Calculated properties

Co2RuZnN in #123 by r2SCAN meta-GGA -> magnitude of e²qQ/h at the Ru site 20.0 MHz, highest nuclear quadrupole resonance frequency of ruthenium 6.01 MHz, zz component of the Zn electric-field-gradient tensor in its principal axis system 3.42 ×10²¹ V/m², Zn quadrupolar asymmetry parameter ηQ 0.00, magnitude of e²qQ/h at the Zn site 10.1 MHz, highest nuclear quadrupole resonance frequency of zinc 3.03 MHz
Ca3GaAs3 in P63/m by HSE06 hybrid DFT -> calculated min. direct gap 2.22 eV, calculated electronic band gap Eg with SOC included 1.75 eV
CsUSe2 in #166 by r2SCAN+rVV10 -> volume-normalised absorption cross-section of a small spherical particle in water over 400–700 nm 2.5 μm²/μm³, volume-normalised absorption cross-section of a small spherical particle in water over 700–1350 nm 7.2 μm²/μm³
TlMo3Se3 in #176 by r2SCAN meta-GGA -> CIELAB lightness 72, CIELAB a* -4, yellowness (b*) 0.00, colour coordinate C* (CIELAB) 4